First-principles data

DD-PBE0 on HSE06 geometries run on monoclinic HfO2 (P21/c), Mg on Hf's site next to interstitial Cu, charge +2, spin 1/2, about C1 symmetry, nucleus: Cu with 4 O at 1.81 to 1.84 Å, 1 Mg at 2.49 Å and 1 Hf at 2.65 Å, part of the defect, 3.57 Å from the atom with the most spin finished: net spin within the atom's Voronoi cell = -0.001 electrons